DFT results

HNO3 (space group No. 36) by r²SCAN+rVV10 → volume 11.2 Å³/atom
Y3Ir3SiP2 (space group P-62m) by r²SCAN → volume 17.1 Å³/atom
LiThCuAs2 (space group No. 156) by r²SCAN → volume 20.7 Å³/atom
YAgS2 (space group No. 166) by r²SCAN → volume 21.4 Å³/atom
K4AlGe (space group P4/nmm) by r²SCAN → volume 50.9 Å³/atom
SrAl2Te4 (space group No. 97) by r²SCAN → volume 33.9 Å³/atom
Ta3SeBr7 (space group No. 156) by r²SCAN+rVV10 → volume 25.7 Å³/atom
MnMoN2 (space group No. 194) by r²SCAN → volume 10.0 Å³/atom
Ho3ScNb4C8 (space group No. 166) by r²SCAN → volume 12.8 Å³/atom
YMgHgCd (space group No. 216) by r²SCAN → volume 22.8 Å³/atom
YAgPo2 (space group No. 156) by HSE06 → volume 34.8 Å³/atom
Sr3Zr2O7 (space group No. 139) by r²SCAN+rVV10 → volume 14.8 Å³/atom
SrPt2As2 (space group No. 129) by r²SCAN+rVV10 → volume 19.8 Å³/atom
Li3ScF6 (space group No. 146), no spin by r²SCAN → volume 10.2 Å³/atom
SrMgAsH (space group No. 156) by r²SCAN → volume 20.4 Å³/atom
Mg6PdPt (space group P-6m2) by r²SCAN → volume 19.2 Å³/atom